bilayer of GaSe-type GaInSe2 (Se-Ga-In-Se from the bottom) on GaSe-type GaInSe2 (Se-In-Ga-Se from the bottom) in AbbA BaaB stacking, stacking written from the bottom layer up, anion sites capitalized | rev-vdW-DF2 (remark: not checked against measurements) | interlayer shear mode of rigid layers 12.0 cm^-1 | interlayer breathing frequency ω<sub>LB</sub> in the rigid-layer model 24.2 cm^-1
bixbyite In<sub>2</sub>O<sub>3</sub> [Ia-3], Zn<sub>In</sub>, indium site having 6 oxygen neighbours, mean distance 2.19 Å, excess of spin-up over spin-down worth 1 μB at charge 0 and 0 μB at charge -1, charge 0 relaxed to a metastable form | r2SCAN + one-dimensional multiphonon theory with HSE06 coupling (remark: the same atoms are lower as another defect; the host also self-traps holes; from an extrapolated curve; near or past the s-wave limit, so it only shows fast capture; such values missed their lab check badly, and real capture can be far faster) | σ<sub>p</sub>(T = 300 K) for direct multiphonon capture of a hole at a defect of charge -1 3e-12 cm²
2H-MoSe<sub>2</sub>, Ir<sub>Mo</sub> | r2SCAN+rVV10 (remark: the spin is unsure) | unpaired electron count at charge +1 0.0
m-HfO<sub>2</sub>, Nb<sub>Hf</sub>-Si<sub>Hf</sub>, charge -1, spin 1, about C1 symmetry, nucleus: Hf with 7 O at 2.04 to 2.27 Å, 3.3 Å from the atom with the most spin | r2SCAN on HSE06 geometries | net unpaired spin inside the atomic Voronoi polyhedron 0.005 electrons
Re single atom + V_Se(top) in free-standing InSe monolayer, landing site for approach from below | r2SCAN+rVV10 | Bader partial charge of rhenium 0.33 e | Hirshfeld magnetic moment of Re 0.54 μB | spin moment of the whole cell (N↑ − N↓) 1 μB | minimum Re–Se separation 2.37 Å | minimum Re–In separation 2.69 Å
interstitial O near the interface of monoclinic HfO2(001) on amorphous SiO2, 2.2 Å into the monoclinic HfO2 from interface 1, bonded to 2 Hf + 1 O at charge +2, bonded to 2 Hf + 1 Si at charge -2 | HSE06 (remark: one site in one model; its depth differs with its charge; this method missed its lab check) | isotropic O-17 hyperfine coupling constant of the atom with the largest spin density, charge state +1 -50.4 MHz
indium gallium oxide (amorphous, 2 In per 1 Ga), O atom (bonded to 3 In; 3.23 Å from the defect) at two interstitial H from a split H2 (charge 0; as one H on metal and a hydroxyl; the metals nearest to either H are In at 1.7 Å, Ga at 2.5 Å, In at 2.7 Å, In at 2.8 Å and In at 3.0 Å) | r2SCAN (remark: such values missed their lab check; a learned potential made the glass) | ¹⁷O C_Q 4.39 MHz | asymmetry parameter η of the electric field gradient tensor 0.35
α-Bi<sub>2</sub>Se<sub>3</sub>, P<sub>Bi</sub> | DD-RSH-CAM | d<sub>NN</sub>(P–Se) at q = 0 2.33 Å | P displacement from the ideal lattice site, charge state 0 0.25 Å
wurtzite GaN with Gd on 33.3% of the cation sites, (0001) film at -3% biaxial strain, one quasi-random Ga32Gd16N48 cell, lowest unconstrained path found for polarization reversal in 48 formula units | HSE06 on r2SCAN+rVV10 geometries (remark: 4f levels left out) | theoretical band gap (at the transition state) 2.88 eV
4H-SiC [P6<sub>3</sub>mc], Al<sub>Si</sub>-Va<sub>C</sub>, global-minimum configuration found for each charge state | HSE06 (remark: not checked against measurements) | lowest eigenvalue of the elastic dipole tensor in charge state 0 (positive for lattice expansion) -3.7 eV | intermediate eigenvalue of the elastic dipole tensor in charge state 0 (positive for lattice expansion) -1.5 eV | largest principal value of the elastic dipole tensor in charge state 0 (positive for lattice expansion) 11.2 eV
bare Ir(111), W atom (in F5W; bonded to 5 F, and to Ir of the surface) of the adsorbed product of the step WF6 → WF5* + F*, coverage 0.98 per nm² | r2SCAN ΔSCF on r2SCAN+rVV10 geometries (remark: not checked against measurements; the product may have lower forms; less sure for a transition metal in a compound) | shift in W 4f7/2 core ionisation energy (binding energy plus adsorbate-free surface work function) relative to tungsten attached to 6 F in WF<sub>6</sub> gas -6.07 eV | initial-state W 4f7/2 binding energy shift (vs. W bound to 6 F in gaseous WF<sub>6</sub>, work function of the adsorbate-free surface added) -1.89 eV | final-state (FS) term of the W 4f7/2 CLS (ref. W bound to 6 F in WF<sub>6</sub> gas, adsorbate-free surface WF added) -4.18 eV
alpha-cristobalite SiO<sub>2</sub> (101) surface carrying 4.9 × 10¹⁴ single silanols/cm², band of the scissor of CH2 bonded to C and N (mixed with the antisymmetric deformation of CH3 bonded to C; one mode per cell) at the reacting site before the step O-Hf(NEtMe)(OH)2* + H2O → O-Hf(OH)3* + HNEtMe (earlier: Hf(NEtMe)4 binds at O-H and loses NEtMe as HNEtMe, then H2O replaces the grafted group's NEtMe with OH, releasing HNEtMe (twice)), simulation cell of 1.6 nm² | r2SCAN+rVV10 | portion of the band attributable to the stated motion 53 %